According to DFT-LDA, orthorhombic Ga5Ge in Cmmm has a density of states within about 0.2 eV of the Fermi level of 0.361 states/eV per atom.
At the HSE06 hybrid DFT level, LaRu2GeP in I4mm shows a density of states within about 0.2 eV of the Fermi level of 0.346 states/eV per atom.
According to DFT (PBEsol), the (10-10) surface of CoAuCu4Sn6 in P-3m1 (3.5 Å film) has a density of states within about 0.2 eV of the Fermi level of 0.723 states/eV per atom and a spin polarisation near the Fermi level of -22.44 %.
According to DFT-LDA, the (110) surface of CrRuIrGa in F-43m (6.3 Å film) (remark: not the ground state) has a density of states within about 0.2 eV of the Fermi level of 1.250 states/eV per atom, a spin polarisation near the Fermi level of 37.92 % and a largest spin moment on one atom of 2.390 μB.
According to MGGAC, monoclinic Cu4Pt3 (100) in C2/m (film 10.4 angstroms in thickness) has a density of states within about 0.2 eV of the Fermi level of 0.481 states/eV per atom.
At the v2-sregTM level, the (110) surface of Pd4Au4Bi in I4/mmm (12.3 Å film) shows a density of states within about 0.2 eV of the Fermi level of 0.380 states/eV per atom.
At the DFT (PBEsol) level, tetragonal Al3Co2Fe (110) in P4/mmm (film 6.0 angstroms in thickness) shows a density of states within about 0.2 eV of the Fermi level of 0.837 states/eV per atom, a spin polarisation near the Fermi level of -39.92 % and a largest spin moment on one atom of 2.037 μB.
At the r2SCAN meta-GGA level, monoclinic Ni2CoSi6 (100) in C2/m (film 3.8 angstroms in thickness) shows a density of states within about 0.2 eV of the Fermi level of 0.378 states/eV per atom.